Simulation summary

Q: What does rev-vdW-DF2//r2SCAN+rVV10 give for the reaction PH2C(CH3)3(g) → PHC(CH3)3* + H* (dissociative adsorption; PHC(CH3)3 goes to the In atom and H to the As atom) at a threefold atom at the trench's edge and the dimer atom that it bears (bare In and bare As) on clean InAs(001)-β2(2×4) (2.96 nm² cell) (remark: not checked against measurements)?
A: The adsorption energy prior to reaction, negative for binding is -0.96 eV and the reaction energy with the separated reactants as the zero of energy, to the product is -0.47 eV.

Q: What does transition-state theory on r2SCAN+rVV10 give for the reaction NH3 → NH2* + H* (dissociative adsorption) on uncovered Al(111) surface (slab model with a 1.10 nm² lateral cell) (remark: this method missed its lab check on barriers)?
A: The log10 of the rate coefficient in s⁻¹ for crossing the barrier out of the adsorbed state at 300 °C is 2.7 and the log10 of the rate coefficient in s⁻¹ for crossing the barrier out of the adsorbed state at 400 °C is 4.2.

Q: What does ωB97M-V//r2SCAN+rVV10 give for the reaction AsH3(g) → AsH2* + H* (dissociative adsorption; AsH2 goes to the Ga atom and H to the As atom) at two top atoms that face each other across a trough (bare Ga and bare As) on clean GaAs(110) (1.35 nm² cell) (remark: not checked against measurements)?
A: The adsorption energy prior to reaction, negative for binding is -0.67 eV and the reaction energy with the separated reactants as the zero of energy, to the product is -0.42 eV.

Q: What does r²SCAN give for interstitial Cr (Cr_i) diffusion in ditungsten nitride [I41/amd, no. 141]?
A: The Bader atomic charge of chromium in the transition-state configuration is 0.46 e, the magnetic moment of Cr at the transition state is 0 Bohr magnetons, the relaxation volume at the saddle point is 18.0 Å^3, the nearest chromium-nitrogen distance at the transition state is 2.07 Å and the nearest chromium-tungsten distance at the transition state is 2.14 Å.

Task: estimate the optB88-vdW//rev-vdW-DF2 result for the elementary step N2H4* → NH2NH* + H* on Cl-covered Mo(110) with 5.3 preadsorbed Cl atoms per nm² (slab area 1.12 × 10⁻¹⁴ cm² per cell) (remark: the same calculation in rev-vdW-DF2 missed its lab check on clean surfaces' barriers; the layer rearranges into a higher form than its reference, and a lower one may exist).
Answer: E_TS − E_IS, with the adsorbed reactant as initial state 0.75 eV, reverse activation barrier from the separately adsorbed products 1.65 eV and transition-state destabilisation relative to the clean surface, both energies referenced to the gas (positive = less stable) 0.35 eV

Q: What does r²SCAN give for Ni on Cd's site in zinc-blende CdTe [F-43m] (net spin 2 μB at charge 0 and 1 μB at charge -1) (remark: from an extrapolated curve; such barriers missed their lab check, and real ones can be far lower)?
A: The hole capture barrier E_b (classical, CCD, initial charge state q = -1) is 1.19 eV.

Q: What does DLPNO-CCSD(T)/CBS//B3LYP-D4 plus ωB97M-V/SMD solvation give for the wet-etch step in which aqueous OH⁻ breaks the Al-P bond of the AlP cluster model Al(OH)2(H2O)-PH2 (microsolvated by 3 additional H2O, c(etchant) = 1 mol/L, bond hydrolysis) (remark: this method missed its lab check; the change with temperature is unreliable; the metal has fewer neighbors than in many solids, so may react far more easily than its film; the metal may hold too few waters; ωB97M-V's barriers on metals are below measured ones)?
A: The common logarithm of the transition-state theory (TST) rate per bond per second in 1 molar etchant at 80 °C is 7.6.

Task: estimate the r²SCAN result for a Ga atom (bonded to 4 O; 3.07 Å from the defect) at interstitial H (charge -1; as H on metal; nearest metals Zn at 1.7 Å, Zn at 1.8 Å, Zn at 2.9 Å, Zn at 3.0 Å and Ga at 3.1 Å) in amorphous Ga-Zn oxide (Ga:Zn = 1:5) (remark: such values missed their lab check; a learned potential made the glass; usually not the lowest form at this charge).
Answer: ⁷¹Ga quadrupolar coupling constant C_Q -12.5 MHz and EFG asymmetry parameter η 0.43

Q: What does HSE06 on r2SCAN+rVV10 geometries give for polar orthorhombic (Pca21) ZrO2 with Ga on 6.25% of the cation sites and compensating vacancies on 1.56% of the O sites ((111) film at +1% biaxial strain, one quasi-random Zr30Ga2O63 cell, uniform polarization reversal with the polar and spacer layers swapping roles) (remark: not checked against measurements)?
A: The ferroelectric switching energy barrier is 27.2 meV per formula unit.

Task: estimate the one-shot HSE06 on r2SCAN+rVV10 orbitals and geometries result for a free-standing (110) film of 12 cation layers cut from rock salt (Fm-3m) GaN (bare) (remark: not checked against measurements; the film's outer layers changed phase; it may have no barrier to the lower form; only metastable).
Answer: slab energy in excess of the bulk crystal divided by the total area of both surfaces 1.271 J m-2

Task: estimate the PBEsol + non-self-consistent spin-orbit coupling on rescaled r2SCAN geometries result for an unsupported 0.64-nm-thick nanosheet with (111) faces, made of tantalum mononitride [Fm-3m, no. 225] (5-atomic-layer slab with two Ta-terminated surfaces).
Answer: density of states at the Fermi level 0.429 states/(eV atom)

Task: estimate the r2SCAN-D4//ωB97X-D3(BJ) result for the gas-phase RuO(CH3)2F2 + Al(CH3)3 ligand-exchange product complex before dissociation into RuO(CH3)3F and Al(CH3)2F (spin-zero state) (remark: not checked against measurements).
Answer: H − H(separated reactants) at 298 K -267.1 kJ/mol

Task: estimate the r²SCAN result for an O atom (bonded to 1 In and 2 Ga; 2.47 Å from the defect) at an O vacancy (charge 0; the missing O was bonded to 2 In and 2 Ga; nearest metals Ga at 1.5 Å, In at 1.8 Å, In at 2.2 Å, Ga at 2.5 Å and Ga at 3.7 Å) in amorphous In-Ga-O with In:Ga = 1:2 (remark: not checked against measurements; a learned potential made the glass; with the core hole its sign may differ).
Answer: initial-state O 1s core-level shift (CLS) from the mean O binding energy in the defect-free film 0.16 eV and initial-state chemical shift of the O 1s XPS binding energy from the same atom's defect-free value 0.20 eV

Q: What does ωB97M-V/SMD//B3LYP-D4 give for the aqueous reaction SiF3(C≡CH) + H2O → C2H2 + SiF3(OH) (undissociated molecules at 1 mol/L in pure water, no explicit solvent) (remark: checked against only a few measurements)?
A: The free energy of reaction ΔG_r (T = 25 °C) is -74.2 kJ/mol and the electronic reaction energy is -66.1 kJ/mol.

Q: What does r²SCAN give for a Ga atom (bonded to 4 O; 3.53 Å from the defect) at an O vacancy holding one H (charge +1; as H on metal; the missing O was bonded to 2 Ga and 1 Zn; nearest metals Ga at 1.8 Å, Zn at 2.0 Å, Ga at 2.8 Å, Ga at 3.5 Å and Ga at 3.6 Å) in amorphous Ga-Zn oxide (Ga:Zn = 1:1) (remark: such values missed their lab check; a learned potential made the glass; the sign means little, as η is near 1)?
A: The ⁷¹Ga quadrupolar coupling constant C_Q is -27.5 MHz and the EFG asymmetry parameter η is 0.98.

Q: What does HSE06 on r2SCAN geometries give for a Ga atom (neighbours O at 1.77, 1.83 and 1.88 Å; nearest metal In at 2.85 Å; 2.5 Å from the defect) at an O vacancy holding one H (charge 0; as H on metal; the missing O was bonded to 1 In, 1 Ga and 2 Zn; nearest metals Zn at 2.0 Å, Zn at 2.0 Å, Ga at 2.5 Å, In at 2.6 Å and Ga at 3.3 Å) in InGaZnO4 in the amorphous state (remark: not checked against measurements; a learned potential made the glass; this method's Ga and In couplings were 30 to 70% too small in two measured radicals; the isotropic part lacks core polarization; this form is never the stable one in HSE06)?
A: The a_iso for ⁶⁹Ga is 405 MHz, the principal value of A(⁶⁹Ga) with the smallest magnitude is 362 MHz, the intermediate-magnitude principal component of the gallium-69 hyperfine interaction is 365 MHz and the principal value of A(⁶⁹Ga) with the largest magnitude is 487 MHz.

Q: What does LAK with a full core hole on r2SCAN geometries give for an O atom (of a hydroxyl; neighbours Ga at 1.93 Å (which has 5 O), Zn at 2.18 Å (5 O), Zn at 2.24 Å (5 O); H at 0.971 Å; 0.97 Å from the defect) at interstitial H (charge +1; as a hydroxyl; nearest metals Ga at 2.3 Å, Zn at 2.6 Å, Zn at 2.6 Å, Ga at 3.0 Å and Zn at 3.3 Å) in amorphous Ga-Zn-O with Ga:Zn = 2:1 (1 eV smearing, energy calibration from the experimental ZnO peak position) (remark: not checked against measurements; a learned potential made the glass)?
A: The O K-edge XAS peak cross-section (1st of 3 peaks) is 1.97 Mb, the maximum cross-section σ_max of O K-edge absorption peak 2 of 3 is 0.64 Mb and the O K-edge absorption cross section at the 3rd of 3 peaks is 0.57 Mb.

Task: estimate the HSE06-D3(BJ)//r2SCAN+rVV10 result for the etch step H(g) → H (on the site's neighbour Si), with the surface's Ge-Si parted (the first reaction of H• near the Ge-Si back bond of (*Si)2(*SiCl)GeCl) on Si0.5Ge0.5(100)-2×1 with one Cl saturating the dangling bond of each dimer atom (near the site: one Si that starts bonded to Si at 2.34, Ge at 2.39, Ge at 2.40 and Ge at 2.40 Å, 1.22 nm² cell) (remark: this method missed its lab check on barriers; another bond may react more easily; one random arrangement of the alloy; semilocal DFT tends to lower or remove radicals' barriers; the saddle may be that of another motion).
Answer: forward barrier from the adsorbed state 0.04 eV, transition state energy E_TS referenced to the free reactants 0.01 eV, energy barrier for the reverse reaction 1.07 eV and overall activation energy (maximum energy increase from any state to any subsequent state) 0.04 eV

Q: What does r²SCAN give for Mg diffusion along the Σ13 (320)[001] symmetric tilt grain boundary in fcc Cu (remark: this method missed its lab check)?
A: The activation energy for diffusion along [001] (including any defect formation energy) is 1.45 eV, the activation energy for diffusion along [2-30] (including any defect formation energy) is 1.76 eV, the activation energy difference relative to bulk diffusion, along the easiest direction is -0.34 eV and the E_a,gb(min) − E_a,bulk + ΔE_seg is -1.06 eV.

Q: What does PBE0-D3(BJ)/SMD//B3LYP-D4 give for the Ti-O cleavage reaction in the wet etch of Ti silicate by aqueous HF2⁻ (model cluster Ti(OH)3-OSi(OH)3) (1 M etchant, 3 more waters treated explicitly, bond from the metal to the incoming group forms first) (remark: this method missed its lab check; the change with temperature is unreliable; the metal has fewer neighbors than in many solids, so may react far more easily than its film; the metal may hold too few waters; ωB97M-V's barriers on metals are below measured ones; forms with a further bridge, which can be much lower, were left out)?
A: The common logarithm of the transition-state theory (TST) rate per bond per second in 1 molar etchant at 80 °C is 8.9.

Task: estimate the RPBE//rev-vdW-DF2 result for O2 adsorbed on Ru(0001) precovered with 1.9 (MeCp) per nm² (1.59 nm² cell) (remark: the same calculation in rev-vdW-DF2 missed its lab check on clean surfaces; an adsorbed state may be short-lived).
Answer: binding energy to the surface (negative if bound) -1.52 eV

Task: estimate the PBEsol result for the band of the antisymmetric Rh-O stretch of O bonded to three Rh (4 modes per cell) at the reacting site after the step O2 → O* + O* (O2 dissociates at its O-O bond) on pristine Rh(111) slab (computational cell 1.0 nm² in area) (remark: not checked against measurements; the product may have lower forms).
Answer: out-of-plane IR intensity per cell 0.0 km/mol

Q: What does RPBE//rev-vdW-DF2 give for the reaction chd* → cyclo[CH2CHCHCHCHCH]* + H* on Ir(111) precovered with 1.9 (EtCp) per nm² (1.61 nm² cell, chd: 1,3-cyclohexadiene)?
A: The E_TS − E_IS, with the adsorbed reactant as initial state is 0.62 eV.

Q: What does r²SCAN give for Pd on Zr's site in monoclinic ZrO2 [P21/c] (net spin 0 μB at charge -2 and 1 μB at charge -3)?
A: The offset ΔQ of the potential energy curve minima for charge states -2 and -3 is 1.75 amu^½ Å and the peak atomic displacement for the -2/-3 charge-state pair is 0.19 Å.